Computed values

r2SCAN meta-GGA gives ordered W0.5Mo0.5 (#227) a temperature coefficient of resistivity at 300 K of 0.38 % per K, a specific electrical resistance at 77 K of 0.72 μΩ-cm, a lowest 8 nm nanowire resistivity among the three axes at 300 K of 18 μΩ-cm, a current-weighted electron mean free path at 300 K of 15 nm, a transport relaxation time τ_tr (Drude model, 300 K) of 14 fs and a Wiedemann–Franz estimate of κ_e at T = 300 K of 120 W m-1 K-1.

r2SCAN with spin–orbit coupling gives holes in LiSrTa2O6(OH) (Ama2) a thermoelectric power (TEP) at 900 K with doping of 1e+18 per cubic centimetre of 834 μV/K, a thermoelectric power (TEP) at 900 K with doping of 1e+19 per cubic centimetre of 636 μV/K, a thermoelectric power (TEP) at 900 K with doping of 1e+20 per cubic centimetre of 438 μV/K and a thermoelectric power (TEP) at 900 K with doping of 1e+21 per cubic centimetre of 246 μV/K.

r2SCAN meta-GGA gives Ag3NSeO3 (#161) a position of the strongest infrared absorption band of 756 cm⁻¹, a maximum IR mode intensity of 1215 km/mol, a summed IR intensity ΣI_IR of 3162 km/mol and a maximum polar LO phonon wavenumber of 794 cm⁻¹.

HSE06 with spin–orbit coupling gives holes in La3SnO6 (R-3) (remark: The holes are so heavy that they may hop rather than move in bands, which the calculation assumes) a thermoelectric power (TEP) at 600 K with doping of 1e+18 per cubic centimetre of 748 μV/K, a thermoelectric power (TEP) at 600 K with doping of 1e+19 per cubic centimetre of 549 μV/K, a thermoelectric power (TEP) at 600 K with doping of 1e+20 per cubic centimetre of 350 μV/K and a thermoelectric power (TEP) at 600 K with doping of 1e+21 per cubic centimetre of 139 μV/K.